DFT results

When a Se_S center (next to 2 Hf and 2 Te) in a sheet of Hf2S3Te3 (16.7% Se substitution) is calculated with BLYP (remark: doubtful), the work function is 4.51 eV.
We ran DFT-PBEsol on a (100)-oriented surface of CGeSi2 [P-4m2, tetragonal] (thickness t = 15.6 Å) and found that its work function is 4.37 eV.
When the (010) surface of SiO2 [Pna21] (14.2 Å film) is calculated with DFT-PBEsol, the ionization potential is 8.10 eV. Experimentally, SiO2 (amorphous) has an ionisation energy of 9.4 eV.
We ran DFT-PBEsol on a neutral V_Ag center in silver indium diselenide [P4/nmm, tetragonal] (32-atom host supercell, chemical potentials taken from the elemental phases) (remark: doubtful) and found that its defect formation energy is 0.41 eV.